Formula, Symmetry, Theory, net magnetization [μ_B/atom]
As2 Au3 Cs3, "Cmce, orthorhombic", r²SCAN+rVV10, 0.00
CsRbNa2H4, P4mm, DFT (r2SCAN), 0.00
Na2PdH4, I4/mmm, DFT (PBE), 0.00
Hf1 Hg2 I6, "P1, triclinic", vdW-DF3-opt2, 0.00
Fe2F5, C2, r²SCAN+U, 0.71
CaCO3, P3221, DFT (r2SCAN), 0.00
Au1 Ca1 Pd2 Sb1, "P4/nmm, tetragonal", DFT (r2SCAN), 0.00
Ba6 O17 V2 W2, "P6_3/mmc, hexagonal", DFT (r2SCAN), 0.00
Co1 O2 Tl1, "I-42d, tetragonal", r²SCAN+rVV10, 0.00
Cd2 Mg2 Pt1, "Pn-3m, cubic", DFT (r2SCAN), 0.00
SrFeO4, I41/a, DFT (r2SCAN), 0.00
Al1 Cs2 Ga1 H4, "Pmc2_1, orthorhombic", DFT (r2SCAN), 0.00